## Y2Sc5GaN8 (yttrium scandium gallium nitride) (C222, no. 21)
hybrid DFT (HSE06) results
theoretical widest gap near the Fermi level: 1.366 eV
theoretical gap between filled and empty levels: 1.366 eV

## trizinc dinitride (Zn3N2) (Ia-3, no. 206), Al replacing Zn, 1 in 24
DFT (r2SCAN) results
remark: doubtful
substitution energy: -1.73 eV

## Mg6Ga5N (magnesium gallium nitride) (R-3c, no. 167), neutral antisite Ga on the Mg sublattice, 24-atom cell
DFT (r2SCAN) results
density of states within about 0.4 eV of the Fermi level: 0.270 states/eV per atom

## intermetallic La6RuSn2 (P-62m, no. 189), (10-10)-oriented surface, 21.8 Å film
vdW-DF2 results
remark: doubtful: it includes the strain energy of another functional's geometry
surface energy: 0.63 J/m2

## PdSeI2 (P-1, no. 2)
hybrid DFT (HSE06) results
theoretical smallest direct gap: 0.985 eV

## intermetallic Sr6MgAg, (100) surface slab, about 9 Å thick ({110} on the underlying tetragonal axes)
hybrid DFT (HSE06) results
theoretical band gap: 0.00 eV

## intermetallic ZrZn3 (P63/mmc, no. 194), neutral antisite Zn on the Zr sublattice, 24-atom cell
r2SCAN+SOC results
density of states within about 0.4 eV of the Fermi level: 0.430 states/eV per atom

## Sc2VC2 (scandium vanadium carbide) (C2/c, no. 15)
hybrid DFT (HSE06) results
theoretical band gap: 0.00 eV

## intermetallic NiAu2In (I4/mmm, no. 139), (100)-oriented surface, 6.1 Å film
hybrid DFT (HSE06) results
remark: doubtful: it includes the strain energy of another functional's geometry
surface energy: 1.06 J/m2

## Hf6MnAsP (P-6, no. 174)
hybrid DFT (HSE06) results
remark: doubtful: it includes the strain energy of another functional's geometry
energy of mixing from Hf6MnAs2 and Hf6MnP2 in the P-62m structure: -0.673 meV/atom

## SnSi6C2Ge5 (P1), neutral Si vacancy (site 2 of 6), 28-atom cell
DFT (r2SCAN) results
largest shift of a host atom: 2.026 Å

## SnGe3 (tin germanide) (I-42d, no. 122), (110)-oriented surface, 10.4 Å film, hydrogen-capped
mBEEF results
ionization energy: 4.82 eV

## L21 TiMn2Al, (110)-oriented surface, 10.4 Å film
PET-OMat-S (machine-learned potential) results
surface energy: 2.07 J/m2

## intermetallic Mg5Au6Ga (C2/m, no. 12), neutral Au vacancy (next to 6 Au, 2 Ga and 6 Mg), 24-atom cell, from the pure elements
mBEEF results
remark: doubtful: it includes the strain energy of another functional's geometry
defect formation energy: 1.00 eV

## intermetallic HfTl2Ga (Fmmm, no. 69)
DFT (PBEsol) results
bulk modulus: 84 GPa

## Rh3Co4 (R3m)
DFT (r2SCAN) results
lattice constant a: 2.615 Å
lattice constant c: 43.98 Å